## tetragonal Ba4PbTi5O15 (P4/mmm), -1% uniaxial strain along [110]
DFT-r2SCAN results
average Poisson strain: 0.236 %

## hexagonal Au2In (P6_3/mmc)
PET-OMat-S (machine-learned potential) results
remark: without LO-TO splitting
highest phonon wavenumber at q = 0 (without LO–TO splitting): 134 cm-1